First-principles data

According to DFT (PBEsol), orthorhombic TiSe(001) (space group Pnma) (film 6.2 angstroms in thickness) has a near-Fermi-level density of states (DOS, window half-width ≈ 0.2 eV) of 0.963 states/eV per atom.

According to DFT (PBE), GaAs(110) (film 18.4 angstroms in thickness) has a specific surface energy of 0.57 J/m^2. In experiments on it, the surface energy is 0.86 J/m² (zinc-blende, (110) face).

According to DFT (PBEsol), orthorhombic FeCoPt2 (space group Cmmm) has a near-Fermi-level density of states (DOS, window half-width ≈ 0.4 eV) of 0.988 states/eV per atom, a spin polarization near EF of -47.11 % and a largest single-site spin moment (m_max) of 2.960 Bohr magnetons.

According to HSE06 hybrid DFT, Ge4Te3S (space group Pm-3m) (remark: doubtful: it includes the strain energy of another functional's geometry) has an energy relative to the composition-weighted average of GeS and GeTe in their Fm-3m forms of 77.90 meV/atom.

According to HSE06 hybrid DFT, the (11-20) surface of HgZnSSe (space group R3m) (8.3 Å film) has an electron affinity of 4.30 eV.

According to DFT (PBEsol), orthorhombic Ta3CN2(010) (space group Amm2) (film 4.6 angstroms in thickness) has a mean nearest-neighbor separation of 2.010 Å, a geometric slab thickness excluding atomic radii of 3.480 Å and a shortest interatomic distance d_min of 1.986 Å.

According to DFT (PBEsol), a neutral Sb-on-Ga antisite in monoclinic ordered In0.25Ga0.25Al0.5Sb (space group Pm) (cell size N_atoms = 32) has a calculated electronic gap between occupied and empty levels of 0.042 eV.

At the r2SCAN meta-GGA level, a (001) film of Cu3Al2 (about 10 Å thick ({103} on the underlying tetragonal axes), with Sn for the outermost Al) shows a work function φ of 4.48 eV.

According to DFT (PBEsol), orthorhombic Pd5PtGe3(010) (space group Amm2) (film 5.8 angstroms in thickness) has a mean nearest-neighbor separation of 2.471 Å, a geometric slab thickness excluding atomic radii of 4.196 Å and a shortest interatomic distance d_min of 2.452 Å.

At the MACE-MPA-0 (machine-learned potential) level, NaLiTa2O6 (space group R3) shows a B0 of 103 GPa.

According to DFT (PBEsol), orthorhombic TaWMo2(010) (space group Cmm2) (film 9.1 angstroms in thickness) has a calculated band gap of 0.00 eV.

At the DFT (PBE) level, a Ge substitutional on P in hexagonal CdZnPF (space group P-6m2) (1/8 substitution) shows a near-Fermi-level density of states (DOS, window half-width ≈ 0.4 eV) of 0.124 states/eV per atom.